WTiSi2 in P-6m2, no. 187
functional: DFT (LDA)
remark: doubtful: it includes the strain energy of another functional's geometry
ΔEf: -0.3 eV atom⁻¹

Ba2ZrTaO6 in Fm-3m, no. 225, Sc(Zr), 1 of 4 replaced
functional: DFT (PBEsol)
ΔE_sub: -1.0 eV

TiGeSi in Fdd2, no. 43, (010)-oriented surface, 8.6 Å thin film
functional: rev-vdW-DF2
electron work function: 4.2 eV

TlInP2 in Cm, no. 8, Si(In), biaxial ε∥ = -2% in (11-20) ({110} in cubic indices), 1/9 substitution
functional: PET-OMAD-S (machine-learned potential)
ΔE_sub: 0.1 eV

B1 yttrium mononitride, (001)-oriented surface, 7.3 Å thin film
functional: DFT (r2SCAN)
electron affinity (EA): 2.5 eV

alpha-lithium gallium oxide in R-3m, no. 166
functional: HSE06@PBE
theoretical Eg: 5.7 eV
measured: LiGaO2 (orthorhombic, Pna21): band gap 5.6 eV

titanium monosilicide in Cmmm, no. 65, neutral v(Si), Ti-rich case, periodic cell with 32 atoms
functional: PET-OMat-S (machine-learned potential)
defect formation enthalpy ΔHf: 0.8 eV

Hf2SnSiO8 in Cmm2, no. 35
functional: LAK
theoretical largest gap near EF: 3.785 eV
theoretical energy gap between occupied and unoccupied states: 3.785 eV

TiNbCN in R3m, no. 160
functional: MACE-MPA-0 (machine-learned potential)
cell volume per atom: 10 Å^3/atom

Pb4SeS3 in Pm-3m, no. 221
functional: DFT (PBE)
cell volume per atom: 28 Å^3/atom

rutile stannic oxide in P42/mnm, no. 136, N(O), 1 of 32 replaced
functional: DFT (r2SCAN)
unit-cell parameter a: 4.769 Å
c lattice constant: 3.204 Å
average nearest-neighbor distance at the 3-coordinate dopant site: 2.109 Å
change in average atomic volume: 0.516 %

indium monotelluride in P63/mmc, no. 194, 2D form, 1-layer slab
functional: DFT (r2SCAN)
ionisation energy: 5.7 eV

CdI2-type hafnium diselenide, 2D form, 4L
functional: PBE+D3(BJ)
electron affinity (EA): 5.1 eV

Ge2RhVTe6, 2D form
functional: optB88-vdW
electron work function: 5.1 eV

Sc2InN3 in P-3m1, (10-10) surface, 11.3 Å film
functional: DFT (PBEsol)
ionisation energy: 3.8 eV

dibarium nitride in R-3m, no. 166, (10-11)-oriented surface, 13.4 Å thin film
functional: DFT (PBEsol)
electron work function: 2.1 eV

Hf2SnS3Se3 in Cm, no. 8, 2D form, 1-layer slab
functional: PET-OMat-S+D3(BJ) (machine-learned potential)
ΔEf: -1.0 eV atom⁻¹

magnesium telluride, (10-10)-oriented slab, around 7 Å in thickness
functional: PBE+D3(BJ)
electron affinity (EA): 4.3 eV

PtAgCu2 in Pmm2, no. 25, (110)-oriented surface, 6.6 Å thin film
functional: DFT (LDA)
theoretical Eg: 0.0 eV

magnesium metastannate, (0001)-oriented slab, ~10 Å thick, outermost Mg replaced by Cd
functional: HSEsol
ionisation energy: 6.9 eV

Ga2AlAs3 in Imm2, no. 44, (010)-oriented surface, 18.1 Å thin film
functional: DFT (PBEsol)
electron affinity (EA): 4.3 eV

MgZn2O3 in Imm2, no. 44, (010)-oriented surface, 4.9 Å thin film
functional: DFT (r2SCAN)
surface energy per unit area: 1.2 J m⁻²

Mg6SiGe2 in Immm, no. 71
functional: PBE+D3(BJ)
ΔEf: -0.2 eV atom⁻¹

Ga2AlN3 in I-4m2, no. 119, neutral v(N) (next to 4 Ga), simulation box of 30 atoms
functional: revPBE+D3(BJ)
net spin magnetic moment per cell: 0.994 μ_B
largest local spin magnetic moment μ_spin: 0.171 μ_B

B1 scandium phosphide, (001)-oriented surface, 5.3 Å thin film
functional: DFT (PBEsol)
remark: doubtful
electron work function: 4.1 eV

CdTeMoO6 in P-421m, no. 113, 2D form, 2L
functional: PBE0@PBE
ionisation energy: 9.3 eV

WMo in Imma, no. 74, (001)-oriented surface, 17.8 Å thin film
functional: DFT (LDA)
average DOS within approximately ±0.2 eV of the Fermi level: 0.659 states/eV per atom

BaLaAuSi3 in Amm2, no. 38, Bi(Si) (site 1 of 6), 1 of 12 replaced
functional: DFT (r2SCAN)
unit-cell parameter a: 4.339 Å
lattice constant b: 9.325 Å
c lattice constant: 14.94 Å
average nearest-neighbor distance at the 3-coordinate dopant site: 2.793 Å
change in average atomic volume: 3.407 %

Sn3Te4Se2, sheet
functional: DFT (PBEsol)
remark: doubtful: it includes the strain energy of another functional's geometry
ΔE_mix vs. isostructural 2D SnTe2 and 2D SnSe2: 8.250 meV atom⁻¹

Sn2GeSi in P3m1, (11-20) surface, 6.3 Å film, hydrogen-capped
functional: DFT (PBEsol)
electron affinity (EA): 3.4 eV

AlB3N4 in P63mc
functional: r2SCAN+rVV10
remark: doubtful: it includes the strain energy of another functional's geometry
formation energy referenced to the P63mc phases of AlN and BN: 222.6 meV atom⁻¹

Ga2AsBi in R3m, no. 160, Te(As), 1 of 13 replaced
functional: MACE-MPA-0 (machine-learned potential)
ΔE_sub: 0.0 eV